Computed values

Calculations on Zn2BaO3 in Immm, orthorhombic with DFT-r2SCAN yield an E_f of -2.0 eV per atom.
With DFT-r2SCAN, we obtain for Cu2ThLiP2 in P-3m1, trigonal an E_f of -0.8 eV per atom.
Calculations on Te2O3F2 in P-1, triclinic with r2SCAN+rVV10 yield an E_f of -1.6 eV per atom.
Calculations on cubic Laves phase Ni2Y with DFT-r2SCAN yield an E_f of -0.4 eV per atom.
With DFT-r2SCAN, we obtain for V2RhInO8 in Pmma, orthorhombic an E_f of -2.1 eV per atom.
Calculations on Ba2Sc3Rh9 in Immm with DFT-r2SCAN yield an E_f of -0.4 eV per atom.
Calculations on BiMg in R-3m, rhombohedral with DFT-r2SCAN yield an E_f of -0.2 eV per atom.
Calculations on Al7N5 in P3m1, trigonal with DFT-r2SCAN yield an E_f of -1.2 eV per atom.
With DFT-r2SCAN, we obtain for Al4SmSr in F-43m, cubic an E_f of -0.4 eV per atom.
Calculations on RbNaMoO4 in I-4 with DFT-r2SCAN yield an E_f of -2.2 eV per atom.
Calculations on NaTeF5 in Cm, monoclinic with DFT-r2SCAN yield an E_f of -2.5 eV per atom.
With DFT-r2SCAN, we obtain for Ni2YbB2C in I4/mmm, tetragonal an E_f of -0.5 eV per atom.